{"formula": "Na5NiS4", "sg": "I-42m", "xc": "r2SCAN+rVV10", "ρ [g/cc]": 2.23, "E_hull (compound itself excluded from the hull) [meV per atom]": 255, "cohesive energy E_c [eV atom⁻¹]": 3.11}
{"formula": "NaH", "sg": "Fm-3m", "xc": "the RPA on formation and cohesion (on PBE's orbitals)", "E_f (RPA) [eV atom⁻¹]": -0.30, "cohesive energy E_coh from ACFDT-RPA [eV atom⁻¹]": 1.98, "lab value": "formation enthalpy = -56.28 kJ/mol (298 K), cohesive energy = 1.98 eV per atom"}
{"formula": "TlAl3Te5", "sg": "Cmcm", "xc": "r2SCAN+rVV10", "ρ [g/cc]": 5.24, "E_hull (compound itself excluded from the hull) [meV per atom]": 44, "cohesive energy E_c [eV atom⁻¹]": 3.39}
{"formula": "orthorhombic Ba4Fe4O11", "sg": "Amm2", "xc": "r2SCAN+U", "formation energy from the elements [eV atom⁻¹]": -2.3}
{"formula": "trigonal Cs2NbVBr6", "sg": "P-3m1", "xc": "r2SCAN+U+rVV10", "magnetic moment [μB per atom]": 0.0}
{"formula": "Rb2Ni3As4", "sg": "Fmmm", "xc": "r2SCAN+rVV10", "formation energy from the elements [eV atom⁻¹]": 0.0}
{"formula": "hexagonal thallium(I) orthovanadate", "sg": "P63mc", "xc": "HSE06", "calculated min. direct gap [eV]": 3.28}
{"formula": "monoclinic In2MoO4", "sg": "C2/c", "xc": "PBE", "ρ [g/cc]": 3.38, "E_hull (compound itself excluded from the hull) [meV per atom]": 37, "cohesive energy E_c [eV atom⁻¹]": 4.88}
{"formula": "monoclinic CaMnInO4", "sg": "C2", "case": "double counting: following, kelvin: 600", "xc": "PBEsol+DMFT at 600 K", "magnetic-ion share of the DMFT DOS at the gap edge where that share is smaller (0 if gapless or if a wide band sets the gap) [%]": 59}
{"formula": "orthorhombic potassium metagermanate", "sg": "Cmc21", "xc": "r2SCAN", "magnetic moment [μB per atom]": 0.0}
{"formula": "trigonal zirconium monochloride", "sg": "P-3m1", "xc": "PET-MAD, harmonic (on a structure that the potential relaxed and DFT didn't)", "wavenumber of the lowest-lying q = 0 optical phonon computed with an ML potential (negative for an unstable mode) [cm^-1]": 71, "ω_max(Γ) (MLIP, no LO-TO splitting) [cm^-1]": 297, "MLIP-predicted frequency of the softest cell-doubling mode (negative for an unstable mode) [cm^-1]": 14, "most negative phonon frequency (MLIP, 0 if no imaginary modes) [cm^-1]": 0, "maximum phonon frequency (machine-learning potential) [cm^-1]": 302, "mean phonon frequency ⟨ω⟩ (MLIP) [cm^-1]": 177}
{"formula": "Ba2CaC6O6N6", "sg": "R-3", "xc": "r2SCAN", "ρ [g/cc]": 3.63, "E_hull (compound itself excluded from the hull) [meV per atom]": -16, "cohesive energy E_c [eV atom⁻¹]": 6.03}
{"formula": "tetragonal La2Fe2N5", "sg": "P4/mmm", "xc": "r2SCAN", "modulus of rigidity (G) [GPa]": 83, "Young's modulus [GPa]": 215}
{"formula": "SrFeRhAs2", "sg": "I-4m2", "xc": "r2SCAN", "largest atomic magnetic moment [Bohr magnetons]": 2.79, "magnetization [T]": 0.00, "magnitude of the spin polarisation P at the Fermi energy [%]": 0.0, "FM stabilisation energy against the most favourable competing order [meV per magnetic atom]": -234}
{"formula": "rhombohedral Li7O2N", "sg": "R3m", "xc": "HSE06", "magnetic moment [μB per atom]": 0.0}
{"formula": "monoclinic LiNi2AlO6", "sg": "C2/m", "xc": "r2SCAN", "compression modulus [GPa]": 83}
{"formula": "hexagonal Li3Ca2Cu2As3", "sg": "P63/mmc", "xc": "r2SCAN+rVV10", "average volume per atom [Å^3/atom]": 18}
{"formula": "cubic UCo", "sg": "I213", "xc": "PBE", "magnetic moment [μB per atom]": 0.0}
{"formula": "monoclinic CoVO3", "sg": "Cc", "xc": "r2SCAN+U", "average volume per atom [Å^3/atom]": 10}
{"formula": "tetragonal molybdenum(V) oxybromide", "sg": "P42nm", "xc": "r2SCAN+rVV10", "magnetic moment [μB per atom]": 0.0}
{"formula": "hexagonal NaBaNiH3", "sg": "P63/mmc", "xc": "r2SCAN", "average volume per atom [Å^3/atom]": 14}
{"formula": "triclinic AgTcCl6", "sg": "P-1", "xc": "r2SCAN+rVV10", "formation energy from the elements [eV atom⁻¹]": -0.9}
{"formula": "tetragonal FeCoNi2", "sg": "P4/mmm", "xc": "r2SCAN", "average volume per atom [Å^3/atom]": 11}
{"formula": "orthorhombic VMn2SiB4", "sg": "Pmmm", "xc": "PBE", "calculated E_g [eV]": 0.0}